Simulation summary

Compound  Space group  Functional  Result
HfVN2  R3m  PBEsol  second-order elastic constant C12 163.9 GPa; second-order elastic constant C13 135.8 GPa; second-order elastic constant C33 321.4 GPa; second-order elastic constant C44 64.34 GPa; directionally averaged bare plasma frequency 3.386 eV; basal-plane Drude plasma energy ħω_p 3.581 eV
VAlN2  P-4m2  PBEsol  second-order elastic constant C12 136.8 GPa; second-order elastic constant C13 145.0 GPa; second-order elastic constant C33 242.9 GPa; second-order elastic constant C44 92.36 GPa; Poisson's ratio (Hill) 0.345; aggregate compressional wave velocity VP 7.977 km s⁻¹